Computed values

Measurements on C6F6 (phase not stated) find a density of 2.7 g/cm³.
Task: estimate the HSE06+D3 result for monoclinic C₆F₆ (P2₁/c).
Answer: calculated density 2.072 g/cm^3, average nearest-neighbor distance 1.331 angstrom, lattice constant a 5.973 angstrom, lattice parameter b 4.780 angstrom, c lattice constant 10.56 angstrom and β (conventional cell) 98.54 °

Q: What does r²SCAN give for V4MnMo3 (P4/mmm) (P4/mmm order with 33% unlike pairs)?
A: The calculated density is 8.262 g/cm^3 and the average nearest-neighbor distance is 2.590 angstrom.

When CO2 (solid, Pa-3) is measured, the density is 1.56 g/cm³ (solid).
Q: What does HSE06+D3 give for tetragonal CO₂ (P4₂/mnm) (initialized in the P41212 phase)?
A: The calculated density is 1.607 g/cm^3, the average nearest-neighbor distance is 1.162 angstrom, the c lattice constant is 4.819 angstrom and the minimum pair distance r_min around C sites is 1.162 angstrom.

Q: What does r²SCAN give for tetragonal MgSc₂Fe (P4/mmm)?
A: The calculated density is 3.663 g/cm^3, the average nearest-neighbor distance is 2.794 angstrom, the lattice constant a is 3.152 angstrom, the c lattice constant is 7.759 angstrom and the average distance from the Fe site to its 8 nearest neighbors is 2.675 angstrom.

Q: What does GGA-PBEsol give for PdFe15 (Pm-3m)?
A: The calculated density is 8.570 g/cm^3, the average nearest-neighbor distance is 2.432 angstrom, the lattice constant a is 5.677 angstrom and the average distance from the Pd site to its 8 nearest neighbors is 2.511 angstrom.

Task: estimate the r²SCAN result for monoclinic PbHg₄S₃Se₂ (C2/m).
Answer: calculated density 9.053 g/cm^3, average nearest-neighbor distance 2.787 angstrom, lattice constant a 13.34 angstrom, lattice parameter b 4.038 angstrom, c lattice constant 9.839 angstrom and β (conventional cell) 119.0 °

Q: What does HSE give for orthorhombic KTlCdHfS₄ (I222)?
A: The calculated density is 5.246 g/cm^3, the average nearest-neighbor distance is 2.650 angstrom, the lattice constant a is 6.621 angstrom, the lattice parameter b is 7.941 angstrom, the c lattice constant is 7.979 angstrom and the average distance from the Hf site to its 4 nearest neighbors is 2.397 angstrom.

Q: What does r²SCAN give for tetragonal K₂SnH₅F (I4mm)?
A: The calculated density is 2.625 g/cm^3, the average nearest-neighbor distance is 2.089 angstrom, the lattice constant a is 5.620 angstrom, the c lattice constant is 8.851 angstrom and the average distance from the K site to its 12 nearest neighbors is 2.925 angstrom.

Task: estimate the r²SCAN result for cubic WGaBr₆ (F-43m).
Answer: calculated density 4.569 g/cm^3, average nearest-neighbor distance 2.624 angstrom, lattice constant a 10.21 angstrom and mean first-shell distance at the Br site 2.483 angstrom

Task: estimate the GGA-PBEsol result for hexagonal HfPtIn (P-62m).
Answer: calculated density 14.39 g/cm^3, average nearest-neighbor distance 2.760 angstrom, lattice constant a 7.403 angstrom, c lattice constant 3.562 angstrom and average distance from the Hf site to its 11 nearest neighbors 3.014 angstrom

Q: What does r²SCAN give for tetragonal La₄PS₇ (P-4m2)?
A: The calculated density is 4.934 g/cm^3, the average nearest-neighbor distance is 2.904 angstrom, the lattice constant a is 4.014 angstrom, the c lattice constant is 16.94 angstrom and the average distance from the P site to its 8 nearest neighbors is 2.987 angstrom.

Task: estimate the GGA-PBEsol result for tetragonal CoZn (P4/mmm).
Answer: calculated density 8.895 g/cm^3, average nearest-neighbor distance 2.539 angstrom, lattice constant a 2.546 angstrom, c lattice constant 3.579 angstrom and average distance from the Co site to its 12 nearest neighbors 2.541 angstrom

Q: What does r²SCAN give for W2CoIrSi2 (R-3m)?
A: The calculated density is 11.78 g/cm^3, the average nearest-neighbor distance is 2.447 angstrom, the lattice constant a is 4.122 angstrom, the c lattice constant is 19.40 angstrom and the average distance from the Ir site to its 8 nearest neighbors is 2.521 angstrom.

Task: estimate the HSE result for LiVPtZn (F-43m).
Answer: calculated density 9.954 g/cm^3, average nearest-neighbor distance 2.584 angstrom, lattice constant a 5.967 angstrom and average distance from the V site to its 8 nearest neighbors 2.584 angstrom

Q: What does r²SCAN give for tetragonal Rh₈Ga (I4/mmm)?
A: The calculated density is 11.91 g/cm^3, the average nearest-neighbor distance is 2.678 angstrom, the lattice constant a is 8.075 angstrom, the c lattice constant is 3.820 angstrom and the average distance from the Rh site to its 12 nearest neighbors is 2.694 angstrom.

Task: estimate the GGA-PBEsol result for WCo2Al (Fm-3m).
Answer: calculated density 11.10 g/cm^3, average nearest-neighbor distance 2.519 angstrom, lattice constant a 5.816 angstrom and average distance from the W site to its 8 nearest neighbors 2.519 angstrom